Relaxed structures from a DFT study of N on O's site near the interface of SiO2 on the polar faces of Al0.25Ga0.75N

They can include metastable forms and reference structures, such as a clean host or a free molecule. Learned potentials proposed many of the starting structures, and made any amorphous part.

A periodic cell (Al40Ga118H12N151O145Si66, net moment 1 μB), relaxed in HSE06:
532
Lattice="11.0371 11.4701 0 -11.9201 11.4701 0 0.8757 -0.6175 24.9292" pbc="T T T"
N -2.983 7.174 0.497
N -9.177 8.834 0.459
N 2.302 8.833 0.454
N -3.425 18.644 0.496
N -6.857 11.058 0.608
N 4.624 11.059 0.6
N -2.076 4.153 0.697
N 3.295 5.711 0.73
N 0.162 6.441 0.718
N -6.056 7.927 0.703
N 5.423 7.927 0.698
N -2.517 15.623 0.695
N 2.852 17.181 0.732
N -0.28 17.911 0.72
N -5.681 16.356 0.751
N 5.798 16.358 0.756
N -1.108 1.13 0.943
N 1.034 3.39 0.861
N -0.721 9.56 0.853
N -3.695 10.315 0.859
N 7.783 10.317 0.859
N -10.035 11.884 0.879
N 1.442 11.88 0.877
N -1.548 12.6 0.941
N -4.696 13.369 0.88
N 6.782 13.371 0.881
N 0.593 14.859 0.861
N -1.163 21.031 0.855
N -7.785 14.159 0.962
N 3.692 14.16 0.963
Ga -1.184 7.709 1.24
Ga -7.385 9.294 1.229
Ga 4.094 9.295 1.223
Ga -1.626 19.18 1.24
Ga -0.324 4.695 1.348
Ga -3.45 5.404 1.258
Ga 1.922 7.029 1.274
Ga -4.258 8.506 1.316
Ga 7.22 8.507 1.313
Al -10.424 10.063 1.288
Al 1.055 10.06 1.286
Ga -8.175 12.315 1.328
Ga 3.305 12.313 1.323
Ga -0.766 16.164 1.348
Ga -3.892 16.873 1.255
Ga 1.48 18.499 1.277
Ga -2.467 2.39 1.416
Ga 2.789 3.968 1.434
Al 5.02 6.167 1.382
Al -1.991 10.851 1.443
Al 9.487 10.852 1.444
Ga -5.126 11.55 1.363
Ga 6.351 11.551 1.36
Ga -2.908 13.86 1.415
Ga 2.346 15.438 1.435
Al 4.577 17.638 1.386
Al 0.592 1.651 1.466
Al 0.152 13.12 1.465
Ga -6.011 14.637 1.508
Ga 5.467 14.637 1.51
N -3.444 5.449 3.246
N -1.204 7.719 3.218
N -7.371 9.225 3.228
N 4.107 9.226 3.225
N 1.104 9.981 3.204
N -3.885 16.919 3.244
N -1.646 19.19 3.218
N 0.663 21.452 3.206
N 0.627 1.643 3.328
N -0.309 4.69 3.292
N 5.007 6.217 3.282
N 1.973 7.012 3.26
N -4.319 8.482 3.263
N 7.16 8.482 3.261
N -2.033 10.793 3.315
N 9.445 10.793 3.316
N -5.145 11.557 3.311
N 6.333 11.558 3.309
N -8.192 12.324 3.297
N 3.286 12.324 3.293
N 0.186 13.113 3.327
N -0.75 16.16 3.292
N 4.565 17.687 3.285
N 1.531 18.483 3.262
N 2.808 3.997 3.367
N -2.946 13.875 3.356
N 8.532 13.875 3.358
N -6.01 14.675 3.419
N 5.468 14.675 3.42
N 2.367 15.467 3.368
Ga 1.03 3.437 3.949
Ga -2.087 4.21 3.928
Al 3.263 5.749 3.911
Ga 0.165 6.481 3.877
Ga -2.965 7.221 3.897
Al -6.054 7.987 3.87
Al 5.424 7.987 3.866
Al 2.385 8.758 3.884
Ga -0.695 9.499 3.862
Ga -3.817 10.272 3.918
Ga 7.66 10.272 3.916
Ga -6.904 11.018 3.923
Ga 4.574 11.018 3.921
Ga -9.97 11.797 3.88
Ga 1.51 11.796 3.878
Ga -1.595 12.592 3.929
Ga 9.883 12.593 3.93
Ga 0.589 14.906 3.949
Ga -2.529 15.68 3.927
Al -5.599 16.446 3.922
Al 5.879 16.446 3.925
Al 2.821 17.219 3.913
Ga -0.276 17.951 3.877
Ga -3.407 18.691 3.895
Al 1.943 20.228 3.887
Ga -1.136 20.97 3.863
Ga -4.709 13.342 3.972
Ga 6.769 13.342 3.972
Ga -7.797 14.125 3.951
Ga 3.681 14.125 3.951
N 3.234 5.756 5.813
N -2.955 7.247 5.849
N -6.062 8.026 5.78
N 5.416 8.026 5.777
N 2.405 8.739 5.811
N -0.702 9.512 5.81
N -9.981 11.81 5.825
N 1.498 11.81 5.823
N -5.594 16.444 5.817
N 5.885 16.444 5.819
N 2.793 17.227 5.815
N -3.397 18.717 5.847
N 1.964 20.21 5.813
N -1.144 20.983 5.811
N 0.996 3.445 5.878
N -2.037 4.216 5.873
N 0.187 6.452 5.851
N -3.854 10.309 5.874
N 7.623 10.309 5.873
N -6.88 11.008 5.887
N 4.598 11.008 5.885
N -1.6 12.583 5.863
N 9.878 12.583 5.864
N -4.728 13.31 5.906
N 6.75 13.31 5.906
N -7.805 14.12 5.889
N 3.673 14.12 5.889
N 0.555 14.915 5.878
N -2.478 15.686 5.872
N -0.254 17.923 5.851
Al 1.929 6.982 6.42
Al -7.335 9.254 6.449
Al 4.144 9.254 6.447
Ga 1.057 10.032 6.45
Ga -2.046 10.781 6.444
Ga 9.431 10.781 6.442
Al 1.488 18.454 6.421
Ga 0.617 1.623 6.468
Ga 2.781 3.96 6.454
Al -0.295 4.697 6.451
Ga -3.398 5.465 6.516
Ga 5.012 6.248 6.498
Ga -1.174 7.744 6.457
Ga -4.303 8.507 6.495
Ga 7.175 8.507 6.492
Al -5.153 11.557 6.482
Al 6.324 11.557 6.481
Ga -8.22 12.311 6.477
Ga 3.258 12.311 6.477
Ga 0.176 13.093 6.467
Ga -2.937 13.868 6.453
Ga 8.541 13.868 6.454
Ga -6.022 14.658 6.487
Ga 5.456 14.658 6.487
Ga 2.34 15.43 6.454
Al -0.736 16.167 6.45
Ga -3.84 16.935 6.513
Ga 4.571 17.719 6.501
Ga -1.617 19.214 6.454
Ga 0.615 21.502 6.452
N -0.295 4.668 8.335
N 1.931 6.961 8.323
N -0.736 16.139 8.333
N 1.491 18.434 8.325
N 0.649 1.579 8.411
N 2.811 3.92 8.388
N -1.201 7.771 8.402
N -7.299 9.231 8.363
N 4.18 9.231 8.36
N -10.412 10.094 8.418
N 1.067 10.093 8.415
N -2.038 10.768 8.379
N 9.437 10.769 8.378
N -5.159 11.578 8.377
N 6.319 11.578 8.376
N -8.247 12.355 8.432
N 3.232 12.356 8.432
N 0.209 13.049 8.41
N -2.941 13.856 8.371
N 8.536 13.856 8.372
N -6.054 14.699 8.44
N 5.425 14.7 8.441
N 2.371 15.392 8.389
N -1.644 19.242 8.399
N -3.442 5.445 8.467
N 5.062 6.247 8.492
N -4.343 8.482 8.459
N 7.134 8.482 8.456
N -3.884 16.914 8.465
N 4.621 17.718 8.495
Ga 0.118 6.463 8.932
Ga 2.383 8.762 8.906
Al -7.802 14.148 8.935
Al 3.676 14.148 8.936
Ga -0.323 17.935 8.929
Ga 1.943 20.233 8.913
Ga 1.033 3.392 9.03
Ga -2.062 4.166 9.014
Ga 3.279 5.684 9.025
Ga -3.819 10.283 8.995
Ga 7.657 10.283 8.994
Ga -6.915 11.04 9.019
Ga 4.563 11.04 9.018
Al -9.965 11.841 9.034
Al 1.514 11.839 9.035
Ga -1.61 12.572 8.964
Ga 9.867 12.573 8.964
Ga -4.711 13.38 9.015
Ga 6.767 13.38 9.017
Ga 0.592 14.862 9.028
Ga -2.503 15.636 9.011
Ga 2.838 17.156 9.027
Ga -2.964 7.24 9.1
Al -6.054 8.009 9.149
Al 5.424 8.008 9.145
Ga -0.702 9.537 9.068
Al -5.599 16.423 9.132
Al 5.88 16.423 9.134
Ga -3.407 18.711 9.095
Ga -1.147 21.008 9.063
N 2.36 8.688 10.842
N -7.832 14.194 10.773
N 3.646 14.195 10.774
N -0.286 17.962 10.85
N -2.044 4.106 10.924
N 0.156 6.488 10.854
N -3.782 10.293 10.911
N 7.692 10.293 10.91
N -1.618 12.587 10.865
N 9.858 12.587 10.866
N -2.485 15.577 10.921
N 1.918 20.163 10.854
N 0.992 3.31 10.975
N 3.205 5.723 11.009
N -2.942 7.242 11.04
N -6.946 11.022 11.007
N 4.53 11.02 11.007
N -9.931 11.858 10.986
N 1.548 11.855 10.986
N -4.663 13.385 10.963
N 6.814 13.384 10.964
N 0.552 14.782 10.973
N 2.764 17.197 11.012
N -3.386 18.714 11.034
N -6.133 8.082 11.139
N 5.343 8.078 11.136
N -0.652 9.579 11.066
N -5.605 16.402 11.094
N 5.874 16.402 11.096
N -1.1 21.05 11.06
Al 1.877 6.953 11.16
Al 1.434 18.425 11.167
Al 0.546 1.541 11.544
Ga -0.28 4.674 11.516
Ga 1.174 10.047 11.549
Ga -10.314 10.052 11.531
Ga -2.044 10.834 11.531
Ga 9.429 10.834 11.529
Ga -5.125 11.584 11.51
Ga 6.351 11.584 11.511
Ga -8.121 12.464 11.472
Ga 3.355 12.465 11.47
Al 0.107 13.012 11.541
Al -2.896 13.84 11.538
Al 8.581 13.839 11.541
Ga -0.721 16.147 11.51
Ga 2.748 3.891 11.643
Ga -6.096 14.551 11.572
Ga 5.382 14.552 11.573
Ga 2.308 15.363 11.643
Ga -3.315 5.407 11.661
Ga -1.146 7.738 11.73
Ga -4.257 8.544 11.676
Ga 7.219 8.543 11.673
Al -7.534 9.336 11.665
Al 3.942 9.331 11.651
Ga -3.757 16.88 11.653
Ga -1.59 19.208 11.726
Ga 4.973 6.217 11.795
Ga 4.534 17.691 11.795
O -6.824 13.476 13.031
O 4.654 13.475 13.032
O -8.734 9.717 13.125
O 2.697 9.707 13.106
O 0.234 0.944 13.157
H 2.801 3.778 13.166
O -0.094 5.152 13.25
H -0.934 7.852 13.248
O -0.201 12.426 13.157
O -2.603 13.607 13.228
O 8.876 13.605 13.231
H 2.364 15.254 13.166
O -0.529 16.641 13.239
H -1.381 19.329 13.244
O -4.984 11.391 13.278
O 6.494 11.395 13.279
O -2.778 5.258 13.376
O -3.937 8.921 13.441
O 7.531 8.918 13.438
O -3.216 16.748 13.366
O 4.973 6.062 13.623
O 4.546 17.544 13.623
O -2.388 11.049 13.703
O 9.082 11.043 13.713
Si -1.616 12.56 13.935
Si 9.858 12.552 13.938
Si -3.967 10.414 14.021
Si 7.5 10.408 14.025
Si -1.391 5.24 14.186
Si -1.828 16.724 14.173
Si 4.785 13.747 14.642
Si -6.694 13.751 14.64
O 3.281 7.697 14.684
Si -8.446 9.28 14.711
Si 3.007 9.275 14.692
O 2.846 19.169 14.694
O -5.523 14.893 14.783
O 5.955 14.889 14.787
O 4.381 10.061 14.929
Si 4.145 6.351 14.974
O -7.068 10.045 14.986
Si 3.719 17.829 14.975
O -8.17 14.18 15.146
O -1.299 4.002 15.216
O 3.006 5.216 15.236
O -1.383 6.549 15.177
O 3.312 14.179 15.15
O -1.74 15.474 15.185
O 2.585 16.691 15.235
O -1.818 18.023 15.175
O -0.841 1.457 15.47
O -4.52 10.492 15.548
O 6.926 10.47 15.547
O -1.278 12.938 15.467
O -6.279 12.496 15.554
O 5.193 12.49 15.556
O 0.738 14.704 15.645
O 1.172 3.22 15.68
Si 2.702 3.737 15.818
O -9.591 9.56 15.824
O 1.868 9.554 15.809
Si 2.267 15.214 15.811
O -3.714 5.577 15.908
Si -6.058 10.935 15.874
Si 5.385 10.921 15.854
O -4.153 17.052 15.899
Si -0.395 2.944 15.998
Si -0.825 14.432 15.974
Si -4.776 15.537 16.076
Si 6.696 15.534 16.083
O 5.056 6.545 16.341
O -6.405 6.557 16.34
Si -2.523 6.659 16.298
Si -2.964 18.134 16.289
O -2.837 8.253 16.539
O 8.642 8.258 16.522
O -0.568 9.659 16.665
O -3.747 14.479 16.734
O 7.716 14.471 16.743
O -1 21.12 16.657
Si 0.963 9.399 17.161
O -5.963 15.718 17.167
O 5.506 15.721 17.169
Si 0.528 20.868 17.168
O 2.988 3.78 17.386
Si -2.012 9.384 17.372
Si 9.472 9.384 17.356
O -6.477 10.62 17.39
O 4.916 10.576 17.353
O 2.524 15.257 17.384
O -1.25 14.564 17.541
O -0.836 3.041 17.565
O 8.607 10.73 17.636
Si 5.6 5.74 17.675
O -2.877 10.726 17.669
Si 5.162 17.217 17.676
O -2.447 17.649 17.745
O -2.003 6.167 17.75
O 1.075 7.946 17.916
O 0.64 19.411 17.919
Si -2.386 2.953 18.076
Si -2.795 14.447 18.056
O -10.056 10.542 18.244
O 1.441 10.543 18.227
O -4.549 6.259 18.509
O 6.927 6.262 18.5
Si 3.126 4.603 18.745
O 4.399 5.609 18.737
Si 2.687 16.075 18.743
O 3.949 17.095 18.725
O -2.926 13.058 18.841
O 1.83 5.547 18.948
Si -3.035 5.762 18.93
O -1.598 8.894 18.863
Si -6.571 11.044 18.946
Si 4.942 11.014 18.907
O 8.463 13.046 18.875
Si -3.479 17.238 18.922
O -2.051 20.371 18.853
Si -3.401 11.535 19.003
Si 8.035 11.503 18.964
O 1.387 17.009 18.973
O -2.873 4.151 19.068
O -7.534 12.355 19.054
O 4.046 12.354 19.112
O -3.305 15.628 19.056
O 6.463 11.417 19.181
Si 1.387 7.066 19.269
Si 0.941 18.533 19.276
N -5.034 11.579 19.414
O 3.345 3.427 19.817
O -7.044 9.734 19.796
O 4.464 9.726 19.79
Si -10.25 11.09 19.772
Si 1.257 11.091 19.754
O 2.949 14.894 19.801
O 2.064 1.169 20.009
O 2.619 7.805 20.006
O 1.666 12.639 19.97
O 2.169 19.271 20.018
Si -8.372 13.319 20.071
Si 3.148 13.319 20.074
Si -1.503 9.82 20.196
Si 9.944 9.827 20.188
O -0.271 10.85 20.18
O 11.178 10.853 20.189
O -2.557 6.478 20.291
O 0.112 6.878 20.274
O -2.79 10.773 20.299
O 8.651 10.771 20.272
O -3.008 17.95 20.287
O -0.341 18.358 20.273
Si -8.218 9.097 20.725
Si 3.281 9.098 20.712
O -9.349 10.247 20.812
O 2.158 10.254 20.797
Si -1.278 7.109 21.061
Si -1.733 18.586 21.057
O -1.411 8.7 21.333
O -1.886 20.176 21.326
O -7.56 13.338 21.462
O 3.909 13.36 21.494
O -6.157 11.188 22.129
O 5.351 11.217 22.107
O -7.841 8.647 22.244
O 3.642 8.65 22.237
O -1.377 6.453 22.571
Si -6.675 12.625 22.587
Si 4.806 12.633 22.599
O -1.824 17.929 22.567
O 5.357 4.195 23.239
O -5.327 8.633 23.185
O 6.146 8.635 23.181
O 4.917 15.67 23.24
O 0.003 4.281 23.302
O 1.567 7.309 23.261
O -0.44 15.757 23.301
O 1.118 18.786 23.27
O -1.271 1.919 23.396
O -2.694 4.102 23.4
O 2.763 4.702 23.356
O -4.075 6.255 23.412
O 7.402 6.255 23.408
O -5.481 13.408 23.359
O -1.706 13.39 23.391
O 5.996 13.415 23.378
O -3.137 15.57 23.398
O 2.321 16.177 23.357
O 1.545 0.872 23.524
Ga 6.024 10.374 23.54
O 1.11 12.34 23.521
O 4.683 6.61 23.557
O -2.74 8.327 23.58
O 8.732 8.327 23.584
Si 2.711 8.375 23.556
O -1.142 10.346 23.645
O 10.339 10.343 23.646
Ga -5.458 10.369 23.556
O -3.715 10.902 23.596
O 7.768 10.903 23.593
O 4.241 18.083 23.562
Si 2.266 19.848 23.565
Ga 1.201 5.569 23.692
Si -2.519 6.742 23.686
O -9.447 9.868 23.689
O 2.028 9.862 23.683
O 3.687 12.134 23.74
O -7.804 12.16 23.736
Ga -4.899 15.178 23.726
Ga 6.58 15.188 23.734
Ga 0.759 17.042 23.694
Si -2.963 18.212 23.685
Si -1.265 3.461 23.81
Si -1.706 14.933 23.808
Ga -0.199 0.588 23.891
Si 4.212 5.076 23.859
Si -5.323 7.232 23.857
Si 6.154 7.233 23.852
Ga -0.636 12.059 23.89
Si 3.77 16.548 23.861
Si -2.612 9.851 24.019
Si 8.868 9.85 24.021
Si -9.195 11.422 24.05
Si 2.285 11.413 24.048
H 1.938 2.752 24.767
H 0.099 9.041 24.763
H -3.857 12.719 24.785
H 7.621 12.723 24.787
H 1.497 14.223 24.767
H -0.343 20.513 24.765
H -6.822 13.572 24.878
H 4.662 13.578 24.88
